Formula & Space group & System & Functional & Remark & Result & measured \\
\hline
Tl2Ba2CuO6 & I4/mmm & -1.5% biaxial strain in the (100) plane & PBE & - & lattice constant c 23.44 Å; density 7.859 g/cm³; mean distance to the nearest neighbour 2.132 Å; shortest distance from O to its first shell of neighbours 1.923 Å; longest distance from O to its first shell of neighbours 2.070 Å; strain normal to the (100) plane 1.228 % & unstrained Tl2Ba2CuO6 (I4/mmm): a = 3.866, b = 3.866, c = 23.239 Å, density 8.06 g/cm³ \\
monoclinic Cl$_{6}$CsLi$_{4}$Rb & C2/m & +0.5% biaxial strain in the (001) plane & PBE & - & volume 24.7 Å³/atom & - \\
HfZrO4 & Cmmm & +1% uniaxial strain along [001] & HSE06@PBE & - & calculated smallest direct gap 5.557 eV & - \\
trigonal ordered W$_{0.5}$Mo$_{0.5}$S$_{1.5}$Se$_{0.5}$ & P3m1 & -2.25% biaxial strain in the (0001) plane, other dimensions held & HSE06@PBE & - & calculated band gap 1.20 eV & - \\
tetragonal O$_{6}$PbSrTi$_{2}$ & I4mm & - & r2SCAN & doubtful & mean electron effective mass 0.71 m_e & - \\
monoclinic NiPdRu$_{2}$Si$_{8}$ & P2/m & - & SCAN & - & calculated band gap 0.00 eV & - \\
PbZrS3 & Pnma & -3.6% biaxial strain in the (010) plane & PBE & - & mean electron effective mass 0.82 m_e & - \\
cubic barium aluminum niobate (Ba$_{2}$AlNbO$_{6}$) & Fm$\bar{3}$m & - & MACE-MPA-0 (machine-learned potential) & without LO-TO splitting & highest zone-center phonon frequency 731 cm-1 & - \\